| formula | system | theory | remark | ionisation constant pKa at 25 °C |
|---|---|---|---|---|
| the aqueous equilibrium [Al(C2H5NO2)(OH)(H2O)4]²⁺ ⇌ [Al(C2H4NO2)(OH)(H2O)3]⁺ + H2O + H⁺ | ligand, in any protonation state: glycinate | r²SCAN-D4/SMD//B3LYP-D4 with no outer waters and a literature proton hydration energy | the same calculation in ωB97M-V/SMD missed its lab check; the method's mean absolute error on like measurements is 4.0 log units | 1.2 |
| dissociation of aqueous N2H5⁺ into H⁺ and N2H4 | ligand, in any protonation state: hydrazine | ωB97M-V/C-PCM//B3LYP-D4 with no outer waters and a literature proton hydration energy | the same calculation in ωB97M-V/SMD missed its lab check | 4.0 |
| reaction [VOCl(OH)(H2O)3]⁺(aq) ⇌ [VO2Cl(H2O)3](aq) + H⁺(aq) | - | LC-ωPBE-D3(BJ)/SMD//B3LYP-D4 with no outer waters and a literature proton hydration energy | the same calculation in ωB97M-V/SMD missed its lab check; the method's mean absolute error on like measurements is 4.1 log units | -5.6 |
| loss of H⁺ from [Ge(H3SiO4)(OH)4]⁻ to give [Ge(H2SiO4)(OH)4]²⁻ in aqueous solution | ligand, in any protonation state: silicate | r²SCAN-D4/SMD//B3LYP-D4 with no outer waters and a literature proton hydration energy | the same calculation in ωB97M-V/SMD missed its lab check; the method's mean absolute error on like measurements is 4.0 log units | 16.9 |
| VO2(H2O)4+ = VO(OH)3 + 2 H2O + H+ (aqueous) | - | r²SCAN-D4/SMD//B3LYP-D4 with 12 explicit outer waters | the same calculation in ωB97M-V/SMD missed its lab check; the method's mean absolute error on like measurements is 2.6 log units | -2.3 |
| reaction [NbO(OH)2(H2O)3]⁺(aq) ⇌ [NbO(OH)3(H2O)2](aq) + H⁺(aq) | - | PBE0-D3(BJ)/SMD//B3LYP-D4 with 12 explicit outer waters | the same calculation in ωB97M-V/SMD missed its lab check; the method's mean absolute error on like measurements is 2.2 log units | 3.3 |
| loss of H⁺ from [NbOF4(H2O)]⁻ to give [NbOF4(OH)]²⁻ in aqueous solution | - | ωB97M-V/C-PCM//B3LYP-D4 with no outer waters and a literature proton hydration energy | the same calculation in ωB97M-V/SMD missed its lab check | 9.9 |
| deprotonation of [Pb(C3H4N2)(H2O)3]²⁺ in water to give [Pb(C3H4N2)(OH)(H2O)2]⁺ and H⁺ | ligand, in any protonation state: imidazole | ωB97M-V/SMD//B3LYP-D4 with 12 explicit outer waters plus a DLPNO-CCSD(T) correction found without them | the same calculation in ωB97M-V/SMD missed its lab check; the method's mean absolute error on like measurements is 1.9 log units | 7.5 |